{"formula": "orthorhombic ordered BeTe0.75Se0.25", "sg": "Amm2, orthorhombic", "xc": "HLE16", "mean electronic relative permittivity": 5.695, "long-wavelength refractive index (mean over directions)": 2.386}
{"formula": "monoclinic barium strontium calcium sulfide BaSr2CaS4", "sg": "P2/m, monoclinic", "xc": "r²SCAN+D3(BJ)-ATM", "mean electronic relative permittivity": 4.429, "long-wavelength refractive index (mean over directions)": 2.104}
{"formula": "triclinic ordered HgAs1.25P0.75", "sg": "P1, triclinic", "xc": "r2SCAN meta-GGA", "remark": "doubtful", "mean electronic relative permittivity": 13.56, "long-wavelength refractive index (mean over directions)": 3.682}
{"formula": "rhombohedral Br6 K1 Na1 Pb1 Sn1", "sg": "R3, rhombohedral", "xc": "r2SCAN meta-GGA", "mean electronic relative permittivity": 4.009, "long-wavelength refractive index (mean over directions)": 2.002}
{"formula": "tetragonal lithium cadmium gallium telluride LiCd2GaTe4", "sg": "I-42m, tetragonal", "xc": "N12", "remark": "doubtful", "mean electronic relative permittivity": 7.850, "long-wavelength refractive index (mean over directions)": 2.802}
{"formula": "tetragonal yttrium niobium oxide YNbO4", "sg": "I4_1/amd, tetragonal", "case": "in the YVO4 lattice", "xc": "SOGGA", "mean electronic relative permittivity": 4.201, "long-wavelength refractive index (mean over directions)": 2.050, "birefringence (extraordinary less ordinary index)": 0.148}
{"formula": "cubic vanadium iridium germanide VIrGe", "sg": "F-43m, cubic", "xc": "DFT (PBEsol)", "remark": "doubtful", "mean electronic relative permittivity": 30.80, "mean lattice thermal conductivity at 300 K [W/(m K)]": 31.98, "mean lattice thermal conductivity at 300 K with a single isotope of each element [W/(m K)]": 32.83, "long-wavelength refractive index (mean over directions)": 5.550}
{"formula": "orthorhombic N1 O2 Ti1 Y1", "sg": "I2_12_12_1, orthorhombic", "xc": "r²SCAN+D3(BJ)-ATM", "mean electronic relative permittivity": 7.162, "long-wavelength refractive index (mean over directions)": 2.676}
{"formula": "orthorhombic magnesium niobium nitride Mg2NbN3", "sg": "Cmcm, orthorhombic", "xc": "r2SCAN meta-GGA", "mean electronic relative permittivity": 6.073, "long-wavelength refractive index (mean over directions)": 2.464}
{"formula": "monoclinic Cd2 Cs1 K1 O1 Se2", "sg": "Cm, monoclinic", "xc": "r²SCAN+D3(BJ)", "mean electronic relative permittivity": 4.620, "long-wavelength refractive index (mean over directions)": 2.149}
{"formula": "CsNa2TlCl4", "sg": "P2/m", "xc": "AK13", "mean electronic relative permittivity": 2.446, "long-wavelength refractive index (mean over directions)": 1.564}
{"formula": "orthorhombic cadmium lead sulfide CdPb2S3", "sg": "Immm, orthorhombic", "case": "+1.6% (001) biaxial strain", "xc": "DFT (PBEsol)", "remark": "doubtful", "mean electronic relative permittivity": 14.28, "long-wavelength refractive index (mean over directions)": 3.779}